Calculated properties

When a film of YF3(111) on Rh(110) is calculated with r2SCAN+rVV10 (remark: an idealized interface; this method failed its lab check), the inverse interface capacitance with relaxed ions is 0.9 m²/F and the added equivalent oxide thickness with relaxed ions is 0.3 Å. When a film of cubic La2O3(110) on Pd(110) is calculated with r2SCAN+rVV10 (remark: an idealized interface; this method failed its lab check), the inverse interface capacitance with relaxed ions is 0.9 m²/F and the added equivalent oxide thickness with relaxed ions is 0.3 Å. When a film of YOF(01-12) on WN(0001) is calculated with r2SCAN+rVV10 (remark: an idealized interface; this method failed its lab check), the inverse interface capacitance with relaxed ions is -1.1 m²/F and the added equivalent oxide thickness with relaxed ions is -0.4 Å. When P42/mnm MgF2(101) on P63/mmc Ru(0001) is calculated with r2SCAN+rVV10 (remark: an idealized interface; this method failed its lab check), the inverse interface capacitance with relaxed ions is -2.4 m²/F and the added equivalent oxide thickness with relaxed ions is -0.8 Å.